Calculated properties

Hf3Ti3Mo2N8 in P2/m by DFT-r2SCAN -> average distance from Ti to its 6 nearest neighbors 2.172 Å, average distance from Hf to its 6 nearest neighbors 2.191 Å
HfZrTi2C2N2 in C2/m by DFT-r2SCAN -> average distance from Ti to its 6 nearest neighbors 2.192 Å, average distance from Zr to its 6 nearest neighbors 2.267 Å
Hf3TiV2Ta4C10 in #6 by DFT-r2SCAN -> average distance from Ti to its 6 nearest neighbors 2.211 Å, average distance from Hf to its 6 nearest neighbors 2.274 Å
Zn2ZrTi3O10 in #8 by DFT-HSE06 -> average distance from Ti to its 6 nearest neighbors 1.975 Å
NbMoHfTiO8 in P2 by DFT-r2SCAN -> average distance from Ti to its 6 nearest neighbors 1.979 Å, average distance from Hf to its 6 nearest neighbors 2.070 Å
Hf2TiCu4Si4 in Immm by DFT-r2SCAN -> average distance from Ti to its 6 nearest neighbors 2.715 Å
TiWO4 in #12 by DFT-r2SCAN -> average distance from Ti to its 6 nearest neighbors 2.035 Å
HfTi2S6 in #12 by r²SCAN+D3(BJ) -> average distance from Ti to its 6 nearest neighbors 2.431 Å